Formula  Space group  Case  Functional  Remark  Result
Sr$_{9}$O$_{7}$  P$\bar{6}$m2, No. 187  spin-orbit: if heavy  DFT (r2SCAN)  -  r2SCAN resistivity of a square wire of width 8 nm at 300 K, including any spin-orbit correction 83.4 μΩ-cm
Cs$_{4}$K$_{2}$Ti$_{2}$O$_{7}$  P2$_{1}$/c, No. 14  (10$\bar{1}$) slab  DFT (r2SCAN)  -  surface energy σ 0.30 J m-2
HfSnO3  R3m  -  hybrid DFT (HSE06)  without LO-TO splitting  highest optical phonon frequency at Γ 596 cm⁻¹
Ca$_{4}$LaIr  I4/m, No. 87  wavelength: 633, thickness: 10  DFT (PBEsol)  -  CIELAB yellow-blue coordinate b* 11; CIELAB chroma 11; solar absorptance of a flat surface 40 %; luminous transmittance in daylight (10 nm film) 42 %; width of the hyperbolic energy window 0.00 eV; reflectance difference between polarizations at 633 nm 9 points
Cs2Cu2GeTe4  Ibam  -  DFT (r2SCAN)  -  mean atomic volume 33.7 Å³/atom
V$_{3}$ON  R$\bar{3}$, No. 148  (2$\bar{1}$$\bar{1}$3) slab  DFT (r2SCAN)  -  surface energy σ 1.80 J m-2
Li$_{3}$Pd$_{2}$Be$_{13}$  P$\bar{6}$m2, No. 187  -  DFT (r2SCAN)  -  mean atomic volume 9.6 Å³/atom
CaHfF6  Fm-3m  -  DFT (r2SCAN)  without LO-TO splitting  highest optical phonon frequency at Γ 643 cm⁻¹
Zn$_{2}$Si$_{15}$P$_{2}$S  P$\bar{4}$m2, No. 115  -  hybrid DFT (HSE06)  -  magnetization M 0.00 μ_B/atom
Zn$_{4}$B$_{6}$O$_{13}$  I$\bar{4}$3m, No. 217  -  DFT (r2SCAN)  -  direction-averaged CLTE at 300 K (full QHA with r2SCAN) 3.3 ppm/°C; absolute ratio of negative- to positive-Grüneisen mode contributions to thermal expansion at 300 K, calculated with r²SCAN 2 %
V$_{2}$BeSi$_{3}$  C222$_{1}$, No. 20  (130) slab  DFT (r2SCAN)  -  surface energy σ 2.14 J m-2
AgAuSiSe$_{3}$  P2$_{1}$/c, No. 14  -  Boltzmann equation in r2SCAN+rVV10  -  wave-like tunneling fraction of the lattice thermal conductivity at 300 K from the Boltzmann transport equation with r2SCAN 28.53 %; κ$_{L}$ anisotropy (max/min) at 300 K from the r²SCAN phonon BTE 1.79; minimum principal component of κ$_{ph}$(300 K) from the BTE at the r²SCAN level 0.37 W/m-K; average frequency-normalised phonon linewidth at 300 K (Boltzmann transport, r2SCAN) 4.35 %; isotropic average of the lattice thermal conductivity tensor at 300 K (Boltzmann transport, r2SCAN meta-GGA) 0.49 W/m-K
Y$_{9}$HgTaMo$_{5}$O$_{32}$  P2, No. 3  -  DFT (r2SCAN)  -  ΔE$_{f}$ -3.03 eV atom⁻¹
Zr$_{2}$V$_{2}$C$_{3}$  C2/m, No. 12  -  DFT (r2SCAN)  -  r2SCAN resistivity of a square wire of width 8 nm at 300 K, including any spin-orbit correction 67.7 μΩ-cm; Drude relaxation time at 300 K 16.3 fs; Ziman resistivity ρ$_{e}$-ph at T = 77 K (r²SCAN plus SOC correction, if any) 2.84 μΩ-cm; unscreened plasma frequency ω$_{p}$ from the r²SCAN functional 2.84 eV; d ln ρ$_{e}$-ph/dT at T = 300 K (r2SCAN, SOC-corrected where applicable) 0.456 % per K; ratio of worst-direction to best-direction resistivity in r2SCAN, after any SOC correction 1.97
Li$_{2}$BaSiSe$_{4}$  I$\bar{4}$2m, No. 121  temperature: 300, bands: hse06, carriers: holes, doping: 19  perturbation theory (r2SCAN)  -  electronic relative permittivity ε$_{el}$ provided to AMSET 4.9
CdSb$_{2}$Se$_{2}$S$_{2}$  C2/m, No. 12  (203) slab  r2SCAN+D4  -  surface energy σ 0.30 J m-2